First-principles data

calcium magnesium iron oxide (Ca2Mg2Fe9O17) (P1)
functional: PBE+U
magnetic moment: 0.5 μ_B/atom

ordered Hf0.5Ti0.5S3, nanosheet, +1% biaxial strain in its plane
functional: DFT (PBEsol)
⟨d_NN⟩: 2.297 Å
thickness excluding van der Waals radii: 5.705 Å
minimum first-shell coordination distance d_min of Ti: 2.486 Å
longest Ti bond length in the first coordination shell: 2.647 Å

H2Hg2SiO5 (Imm2)
functional: HSE06@PBE
theoretical E_g: 2.4 eV

BeCd4Se2Te3 (Cm), -1% uniaxial strain along [001]
functional: DFT (r2SCAN)
theoretical E_g: 1.1 eV

CoNiGeSi (P21)
functional: DFT (PBE)
mean density of states in a window of roughly ±0.2 eV centred on E_F: 0.471 states/eV per atom

Ga2SbF (P-6m2)
functional: DFT-LDA
theoretical E_g: 0.0 eV

BiSb3Se4Te2 (R3m)
functional: PET-OMAD-S+D3(BJ) (machine-learned potential)
volume: 27 A^3/atom

lanthanum cobalt aluminum oxide (La2CoAlO6) (P4/mmm)
functional: AM05
remark: doubtful: the k-mesh, or the interpolation on it, may be too coarse
spin polarization P close to the Fermi level: -52.15 %
largest local magnetic moment (spin contribution): 0.221 Bohr magnetons

strontium indium niobium nitride (Sr2InNbN4) (C2/m)
functional: PET-MAD-S 1.6+D3(BJ) (machine-learned potential)
formation energy from the elements: -0.9 eV per atom

Pd3IrPt2Ge3 (Pm), -1.5% biaxial strain in the (010) plane
functional: DFT (PBEsol)
volume: 15 A^3/atom

WMo2Si6 (C222), -0.5% biaxial strain in the (010) plane
functional: DFT (PBEsol)
longest Si bond length in the first coordination shell: 2.667 Å
out-of-plane strain ε_⊥ for the (010) orientation: 0.252 %

Ag2PbSiO4 (P-3m1), at 4 GPa
functional: DFT (PBEsol)
mean density of states in a window of roughly ±0.2 eV centred on E_F: 0.221 states/eV per atom

potassium vanadium niobium oxide (K2VNbO6) (Pm)
functional: DFT (PBE)
remark: doubtful
orientationally averaged effective hole mass (harmonic average): 1.655 m_0

iridium (Ir)
functional: LDA (VWN)
mean density of states in a window of roughly ±0.2 eV centred on E_F: 0.945 states/eV per atom
mean magnitude of the group velocity on the Fermi surface: 7.739 10⁵ m/s

cadmium zinc chloride (Cd2ZnCl6) (P-3m1), +3% uniaxial strain along [11-20]
functional: PBE+D3(BJ)
remark: doubtful
orientationally averaged effective hole mass (harmonic average): 1.399 m_0

iridium diphosphide (IrP2) (P21/c)
functional: PET-OMat-S+D3(BJ) (machine-learned potential)
volume: 15 A^3/atom

ordered Rb0.5Li0.5Se (P63/mmc)
functional: DFT (PBEsol)
formation energy from the elements: -0.7 eV per atom

wurtzite ZnO (P63mc), -2% uniaxial strain along [0001]
functional: DFT (PBE)
remark: doubtful
mean electronic dielectric constant ε_∞: 5.441
expt.: unstrained ZnO (wurtzite, P63mc): electronic permittivity = 3.75

WMoSiN (Pmm2), +2% uniaxial strain along [010]
functional: DFT (r2SCAN)
theoretical E_g: 0.0 eV

ordered In0.5Ga0.5N (P4/mmm), on the lattice of InScN2
functional: DFT (PBEsol)
⟨d_NN⟩: 2.277 Å
mean Ga-site bond distance (CN = 6): 2.286 Å

MgSnSTe (P4/mmm), at 1.5 GPa
functional: DFT (PBE)
relative change in volume ΔV/V_0: -2.821 %

ordered Hf0.5Zr0.5N (P4/mmm)
functional: DFT (PBE)
formation energy from the elements: -1.9 eV per atom

rutile GeO2 (P42/mnm), +1% biaxial strain in the (001) plane
functional: DFT (PBEsol)
out-of-plane strain ε_⊥ for the (001) orientation: -0.599 %

Cd2Hg3Se2Te3 (Cm)
functional: Stillinger-Weber (force field)
volume: 31 A^3/atom